Computed values

Crystal, Space group, System, Theory, Remark, Result
a-HfO2 with OH coverage of 6.7 nm⁻², -, "Ta atom (bonded to 5 Cl, and to O of the surface) of intact adsorbed TaCl5, surface coverage 0.84 nm⁻²", r2SCAN+rVV10, "one small patch, and a learned potential made the glass; a bond of the surface opens", shortest bond length Ta-Cl 2.31 Å; longest bond length Ta-Cl 2.59 Å; bond length Ta-O (to the surface) 1.89 Å; height above the adsorbate-free surface's top heavy atom 1.8 Å
CHCHCCH(ads) → CHCHCC(ads) + H(ads) on the Cu(111) surface, -, -, optB88-vdW//rev-vdW-DF2, not checked against measurements, reaction energy (each species adsorbed separately) 0.35 eV
amorphous InGaO_x (In/Ga = 3/1), -, O vacancy (charge +1), LAK on r2SCAN geometries, not checked against measurements; a learned potential made the glass; such forms are almost never the stable ones; most sites may ionize in a larger cell, "standard deviation of the whole ESR pattern from In, Ga and H hyperfine splittings (mean over 15 sites) 156.1 mT; standard deviation of the whole ESR pattern from In, Ga and H hyperfine splittings (lowest of 15 sites) 56.6 mT; standard deviation of the whole ESR pattern from In, Ga and H hyperfine splittings (highest of 15 sites) 583.3 mT; scatter (1σ) of the standard deviation of the whole ESR pattern from In, Ga and H hyperfine splittings (over 15 sites) 137.0 mT"
antipolar orthorhombic (Pbca) HfO2 with Ca on 9.38% of the cation sites and compensating vacancies on 4.69% of the O sites, -, "stress-free, one quasi-random Hf29Ca3O61 cell", HSE06 on r2SCAN+rVV10 geometries, not checked against measurements, computed band gap (counting any defect levels) 5.72 eV
scandium trialuminide (Al3Sc), #221, "L1_2 structure, uniaxial tension along [110], all other stress components relaxed", r2SCAN meta-GGA, -, "shortest Al-Al distance (among the unstrained crystal's neighbours, at the highest stress) 2.82 Å; longest Al-Al distance (among the unstrained crystal's neighbours, at the highest stress) 3.39 Å; shortest Al-Sc distance (among the unstrained crystal's neighbours, at the highest stress) 2.82 Å; longest Al-Sc distance (among the unstrained crystal's neighbours, at the highest stress) 3.39 Å"
"F-terminated Si(100)-(2×1), one F per dimer atom", -, "etch step (*Si)2(*SiF)GeF + F2(g) → (*Si)2GeF2 + *SiF2 (F2 breaking the Ge-Si dimer bond; Ge in place of the reacting Si atom), 1.18 nm² supercell", rev-vdW-DF2//r2SCAN+rVV10, not checked against measurements, reaction energy (from the separated reactants to the product) -7.18 eV
"bare WC(0001), ending in W", -, surface C atom (bonded to 6 W; 1.4 Å below the surface's top heavy atom; one of 12 alike), r2SCAN on r2SCAN+rVV10 geometries, -, "Bader charge of C (ground state) -1.40 e; Bader charge of C (with the core hole, counting its charge) -1.51 e"
amorphous 1:3:2 indium-gallium-zinc oxide, -, "O atom (bonded to 1 In and 2 Ga; 3.55 Å from the defect) at an O vacancy (charge +2; the missing O was bonded to 2 In and 1 Zn; nearest metals In at 2.2 Å, In at 2.5 Å, Zn at 2.7 Å, Ga at 3.4 Å and Ga at 3.5 Å)", HSE06 on r2SCAN geometries, such values missed their lab check; a learned potential made the glass; includes a lasting rearrangement of the glass, quadrupole coupling C_Q of ¹⁷O -2.88 MHz
amorphous Si3N4 with 4.3 NH2 and 4.3 NH per nm², -, "reaction N-H* + Hf(NO3)4 → N-Hf(NO3)3* + HNO3 at a full inhibitor layer of acetylacetone (enol) (bound by Hacac + NH2* → C5H7O2* + NH3; 3.4 per nm²), less one molecule per cell,, 1.16 nm² cell, gas at 10 Pa", transition-state theory on rev-vdW-DF2//r2SCAN+rVV10, "not checked against measurements; from a constrained structure, not a true saddle; its edge-sharing tetrahedra may be unusually reactive; one patch of a glass that a learned potential made; the slab has a lower form; the true top may be higher; with estimated vibrations", Arrhenius activation energy of the reaction from the adsorbed state (250 °C) 2.81 eV; log10 of the rate constant of the reaction from the adsorbed state in s⁻¹ (250 °C) -14.0; log10 of the reaction probability per collision (250 °C) -20.7
"GaN(10-10), with one NH2 on each top Ga and one H on each top N", -, "band of the N-H stretch of weakly hydrogen-bonded NH bonded to three Ga (6 modes per cell), 1.0 nm² cell", rev-vdW-DF2, not checked against measurements, "infrared intensity (per cell, field normal to the surface) 59 km/mol"
reaction Ir(acac)* + O* → Ir(CH3C(O)CC(CH3)O)* + OH* on Ir(111), -, acac: acetylacetonate, harmonic transition-state theory on rev-vdW-DF2, this method missed its lab check on barriers, "log10 of the forward rate constant in s⁻¹ (200 °C, per site at unit coverages) 5.1; log10 of the forward rate constant in s⁻¹ (300 °C, per site at unit coverages) 6.6; log10 of the forward rate constant in s⁻¹ (400 °C, per site at unit coverages) 7.7; log10 of the backward rate constant in s⁻¹ (300 °C, per site at unit coverages) 7.2"
metathesis reaction TiCl4 + Al(C2H5)3 → Ti(C2H5)Cl3 + Al(C2H5)2Cl in the gas phase, -, -, r2SCAN-D4//ωB97X-D3(BJ), not checked against measurements, "transition-state enthalpy at 298 K (relative to the separated reactants, singlet path, step 2 of 2) -19.8 kJ/mol"